* Mg2HfZrO6 (P4/mmm): r2SCAN (remark: doubtful: it includes the strain energy of another functional's geometry) E_f -2.8 eV/atom
* rhombohedral ordered InP0.375As0.625 (R3m): PET-MAD-S 1.6+D3(BJ) (machine-learned potential) E_f -0.4 eV/atom
* monoclinic NiIrFe2 (P2/m): SevenNet-l3i5 (machine-learned potential) (remark: not the ground state) E_f 0.0 eV/atom
* fluorite-type CoSi2 (Fm-3m): PET-OMat-S (machine-learned potential) E_f -0.4 eV/atom [experimental value: formation enthalpy -24.6 kcal/mol (298 K)]
* monoclinic HfO2 (P21/c): MACE-MPA-0+D3(BJ) (machine-learned potential) E_f -3.8 eV/atom [experimental value: formation enthalpy -1113 kJ/mol (monoclinic, 298 K)]
* monoclinic tantalum disulphide (TaS2) (C2/m): PET-OMAD-S (machine-learned potential) (remark: doubtful: it includes the strain energy of another functional's geometry) E_f -1.1 eV/atom [experimental value: TaS2 (phase not stated): formation enthalpy -84.6 kcal/mol, or -1.22 eV/atom (298 K)]
* orthorhombic HgMgSeTe (Pmm2): PBEsol E_f -0.6 eV/atom
* 6H-germanium carbide, P63mc symmetry prior to optimization: LDA E_f 0.4 eV/atom
* Ga2PAs (Pm), Pm order with 44% unlike pairs: r2SCAN+D3(BJ) (remark: doubtful: it includes the strain energy of another functional's geometry) E_f -0.5 eV/atom
* orthorhombic AuCoMg (Amm2): r2SCAN (remark: doubtful: it includes the strain energy of another functional's geometry) E_f 0.0 eV/atom
* hexagonal VTaN2 (P-6): TPSS (remark: doubtful: it includes the strain energy of another functional's geometry) E_f -1.0 eV/atom
* rhombohedral CdPbSeTe (R3m): PBEsol E_f -0.4 eV/atom
* trigonal AlGaInN3 (P3m1): BLYP (remark: doubtful: it includes the strain energy of another functional's geometry) E_f -0.6 eV/atom
* trigonal Al3N2P (P3m1): PBEsol E_f -0.9 eV/atom
* AuIn8Sb (C222): PET-OMat-S (machine-learned potential) E_f -0.1 eV/atom
* orthorhombic Zr2O3S (Pmm2): PBE E_f -2.8 eV/atom
* tetragonal PtPdGe2 (P4mm): MACE-MPA-0 (machine-learned potential) E_f -0.4 eV/atom
* Ti3V3C4Si2 (P3m1): AM05 E_f -0.8 eV/atom
* trigonal ordered HfSe1.5Te0.5 (P-3m1), P-3m1-ordered, unlike-pair fraction 12%: PET-MAD-S 1.6 (machine-learned potential) (remark: doubtful: it includes the strain energy of another functional's geometry) E_f -1.4 eV/atom
* rhombohedral ScY3O6 (R3): rSCAN (remark: doubtful: it includes the strain energy of another functional's geometry) E_f -3.9 eV/atom
* Ta4Al3C6 (P63/mmc): PBE (remark: doubtful: it includes the strain energy of another functional's geometry) E_f -0.4 eV/atom
* monoclinic Ti7C2N5 (C2/m), C2/m-ordered, unlike-pair fraction 52%: SevenNet-0 (machine-learned potential) E_f -1.6 eV/atom
* trigonal Zn2CdMgO4 (P3m1): MACE-MPA-0 (machine-learned potential) E_f -1.7 eV/atom
* trigonal Si5Ge7 (P3): PET-OMAD-S (machine-learned potential) E_f 0.0 eV/atom